Computed values

r2SCAN+rVV10 run on beryllium-doped Hf0.5Zr0.5O2 in the polar Pca2_1 phase, Be on 3.12% of cation sites with compensating V_O on 1.56% of O sites, in-plane lattice fixed to the polar phase's (001) plane at -2% biaxial strain, most stable orientation of this phase, one Zr16Hf15BeO63 special quasirandom structure finished: Be effective coordination number = 3.0, mean bond distance of Be to its bonded neighbours = 1.562 angstrom, Hf effective coordination number = 6.7, mean bond distance of Hf to its bonded neighbours = 2.124 angstrom, Zr effective coordination number = 6.6, mean bond distance of Zr to its bonded neighbours = 2.139 angstrom